{"formula": "Ti3Mo3Ge2Si", "sg": "P-62m, #189", "case": "[0001] axis strained uniaxially by -2%", "xc": "PET-MAD-S 1.6 (machine-learned potential)", "remark": "without LO-TO splitting", "ω_max(Γ) [cm^-1]": 436}
{"formula": "Ni-Pd compound Ni3Pd", "sg": "Pm-3m, #221", "case": "lattice parameters set to Ni3Fe values", "xc": "HISS", "minimum optical phonon frequency ω_min at the Γ point (imaginary modes negative) [cm^-1]": 193.7}
{"formula": "barium strontium oxide (BaSr2O3)", "sg": "Immm, #71", "xc": "rigid-ion Morse (force field)", "remark": "without LO-TO splitting", "ω_max(Γ) [cm^-1]": 503}
{"formula": "In-Cu-Au compound In2CuAu", "sg": "Amm2, #38", "xc": "PET-MAD-S 1.6 (machine-learned potential)", "remark": "doubtful: it relaxed to a cell whose proportions differ from the given one's by over 8%", "volume per atom [Å^3/atom]": 19.4}
{"formula": "potassium sodium indium iodide (K2NaInI4)", "sg": "P2/m, #10", "case": "[010] axis strained uniaxially by -0.75%", "xc": "r²SCAN+rVV10", "elastic strain energy [meV atom⁻¹]": 0.087, "applied uniaxial stress (σ > 0 for tension) [GPa]": -0.092}
{"formula": "scandium nickel arsenide (ScNiAs)", "sg": "F-43m, #216", "xc": "DFT-LDA", "remark": "without LO-TO splitting", "ω_max(Γ) [cm^-1]": 280}
{"formula": "Rb5CuSbAs", "sg": "R3m, #160", "xc": "HSE06 hybrid DFT", "formation energy from the elements [eV atom⁻¹]": -0.37}
{"formula": "indium gallium phosphide (InGa3P4)", "sg": "Pm, #6", "case": "under 1.5 GPa", "xc": "PBE0", "minimum optical phonon frequency ω_min at the Γ point (imaginary modes negative) [cm^-1]": 62.40}
{"formula": "magnesium rhodium carbide (Mg2Rh6C)", "sg": "Fm-3m, #225", "xc": "r2SCAN meta-GGA", "electronic density of states near the Fermi level (within about 0.2 eV) [states/eV per atom]": 0.679}
{"formula": "Ta-Ni compound TaNi", "sg": "P4/mmm, #123", "xc": "HSE06 hybrid DFT", "remark": "without LO-TO splitting", "ω_max(Γ) [cm^-1]": 218}
{"formula": "zirconium hafnium oxide (ZrHf2O6)", "sg": "Cm, #8", "xc": "r2SCAN meta-GGA", "remark": "doubtful: two programs disagree under PBEsol", "formation energy from the elements [eV atom⁻¹]": -3.62}
{"formula": "Mn-Co compound MnCo", "sg": "Pmma, #51", "case": "under 4 GPa", "xc": "SOGGA", "volume per atom [Å^3/atom]": 9.8}
{"formula": "yttrium lutetium zirconium phosphide (YLuZrP3)", "sg": "Cmcm, #63", "xc": "DFT-LDA", "remark": "doubtful: it includes the strain energy of another functional's geometry", "formation energy from the elements [eV atom⁻¹]": -1.58}
{"formula": "Ta3W2Ti", "sg": "P3m1", "xc": "EAM (force field)", "incompressibility [GPa]": 199}
{"formula": "lutetium ruthenium phosphide (LuRu2P2)", "sg": "I4/mmm, #139", "xc": "SevenNet-0 (machine-learned potential)", "C44 [GPa]": 12.01, "ν (Hill average)": 0.411, "polycrystalline longitudinal sound velocity [km s⁻¹]": 4.511, "shear sound speed (polycrystalline) [km s⁻¹]": 1.757, "θ_D from the mean sound velocity [K]": 238.3}
{"formula": "SnSi2", "sg": "I-4m2", "case": "at 6 GPa", "xc": "GGA-PBEsol", "remark": "doubtful: the gap is so narrow that the bands may be crossed or inverted", "calculated band gap [eV]": 0.02}